Calculated properties

## non-crystalline InGaZnO<sub>4</sub> formed by cooling at 3 kelvin per picosecond, O atom (bonded to 2 In, 1 Ga and 1 Zn; 3.86 Å from the defect) at interstitial H (charge -1; as a hydroxyl; nearest metals Zn at 2.2 Å, In at 2.6 Å, Ga at 2.6 Å, In at 2.7 Å and In at 2.8 Å)
r2SCAN results
remark: not checked against measurements; a learned potential made the glass; metals trap two of the electrons, and in HSE06 such forms are almost never as stable as charge +1; includes a lasting rearrangement of the glass; without the cell's charged background, about 0.2 eV higher per unit of positive charge; with the core hole its sign may differ
O 1s binding energy shift in the initial-state approximation, relative to the O mean in the pristine film: 0.22 eV
ΔE<sub>B</sub>(O 1s, initial state) with respect to the same site in the defect-free cell: 0.04 eV

## gaseous C6H16F4N2Si (SMILES C[N+]1(C)CC[N+](C)(C)[Si-2]1(F)(F)(F)F), from the crystal with space group P21, 2 formula units per primitive cell
rev-vdW-DF2 results
dipole moment: 8.03 D
smallest harmonic vibrational wavenumber ν̃_min: 60 cm-1
average Si–F bond length: 1.661 Å
average Si–N bond length: 2.144 Å

## CH<sub>2</sub>C(CH<sub>2</sub>)N* → CH<sub>2</sub>CN* + CH<sub>2</sub>* step on the Ni-terminated (100) facet of δ-Ni<sub>2</sub>Si, indexed with b < a < c
RPBE//rev-vdW-DF2 results
E<sub>a</sub> from the adsorbed reactant: 1.39 eV

## the reaction SiHCl2* → SiCl2* + H* on Si-terminated tetragonal WSi2(112)
rev-vdW-DF2 results
Si-H bond length in the transition state (breaking bond): 1.64 Å
transition-state imaginary-mode wavenumber with immobile slab atoms, sign dropped: 49 cm-1
net Bader charge on the adsorbate in the activated complex: -0.34 e
change in forward activation energy on including zero-point energy: -0.06 eV

## ZnF<sub>2</sub> (110), reaction Zn* + 2 F* + SiCl4(g) → Zn vacancy + ZnFCl(g) + SiFCl3(g) at a top Zn atom (originally bonded to 5 F), periodic surface cell, 1.65 nm² in area
ωB97M-V//r²SCAN+rVV10 results
remark: r2SCAN+rVV10 missed its lab check on which materials etch
total reaction energy per atom removed: 2.64 eV

## NiCo2S4 [Fd-3m], r2SCAN structure
LAK results
mean Fermi velocity v<sub>F</sub>: 3.43 ×10⁵ m/s

## [RuO<sub>3</sub>(OH)<sub>2</sub>]²⁻ dissolved in water, trigonal bipyramidal, triplet
B3LYP-D4/C-PCM with no outer waters results
r(Ru-oxo): 1.753 Å
Ru–O(hydroxide) bond distance: 2.051 Å

## AlCl3 on the fluorinated (001) surface of monoclinic ZrO2 carrying 7.5 bridging F atoms per nm², coverage 0.93 per nm², intact
RPBE-D3//r²SCAN+rVV10 results
remark: not checked against measurements
energy of adsorption from half an isolated Al<sub>2</sub>Cl<sub>6</sub> molecule: -1.09 eV

## F⁻-assisted hydrolysis of the Si–N bond in the silicon nitride cluster model Si(NHSiH<sub>3</sub>)<sub>2</sub>(OH)-NHSiH<sub>3</sub> in aqueous solution, explicit solvation by 3 further H2O, 1 mol dm⁻³ etchant, by an associative mechanism
LC-ωPBE-D3(BJ)/SMD//B3LYP-D4 results
remark: this method missed its lab check
G(reactant complex) − G(separated reactants) at 25 °C: 16.4 kJ mol⁻¹
Gibbs free energy of the first transition state (Si-O bond formation and H transfer) relative to the separated reactants at 25 °C: 89.6 kJ mol⁻¹
Gibbs energy change from the separated reactants to the first intermediate (adduct) at 25 °C: 79.8 kJ mol⁻¹
TS2 free energy vs. free reactants (2 H transfers, 25 °C): 87.5 kJ mol⁻¹
relative free energy at 25 °C of the adduct formed as the second intermediate, with the sum of the isolated reactants set to zero: 47.6 kJ mol⁻¹
ΔG(TS3, Si–N cleavage) vs. separated reactants at 25 °C: 50.1 kJ mol⁻¹

## bare C54-TiSi2(001), Hf atom (bonded to 3 N and 2 C, and to 2 Si of the surface) of intact adsorbed HfCp(NMe2)3, coverage 0.64 per nm²
RPBE ΔSCF on r²SCAN+rVV10 geometries results
remark: its lab check passed, but had no case like this; the thin slab distorts; the surface is metastable, as it has a lower form; partly dissociated, with a bond stretched by over 18%; its calibration, in a metal, may not carry over; less sure for a transition metal in a compound
Hf 4f7/2 BE (vs. E<sub>F</sub>, one-point calibration to experiment): 15.46 eV

## Ir/Ru(0001) (single adatom, 1.5% biaxial compression)
transition-state theory on r²SCAN+rVV10 results
remark: not checked against measurements
per-path rate constant for hopping in the lowest-barrier direction at 25 °C: 38000 s⁻¹
per-path rate constant for hopping in the lowest-barrier direction at 100 °C: 1.4e+06 s⁻¹
per-path rate constant for hopping in the lowest-barrier direction at 250 °C: 8.9e+07 s⁻¹
per-path rate constant for hopping in the lowest-barrier direction at 400 °C: 8.8e+08 s⁻¹

## uncovered (110) surface of GeO<sub>2</sub> in the rutile structure, etch step *Ge + *OH + HF(g) → *Ge-F + H2O(g) (HF turning OH into H2O; once the site has reacted with 1 HF), periodic surface cell, 1.07 nm² in area
transition-state theory on rev-vdW-DF2//r²SCAN+rVV10 results
remark: not checked against measurements; sensitive to the slab's thickness; the products lie above the transition state
log10 of the reaction rate per free site (s⁻¹) from the gas at 1 Torr and 600 °C: 4.5
log10 of the rate constant (s⁻¹) from the adsorbed state at 25 °C: 11.8
log10 of the rate constant (s⁻¹) from the adsorbed state at 250 °C: 12.0
log10 of the rate constant (s⁻¹) from the adsorbed state at 600 °C: 12.1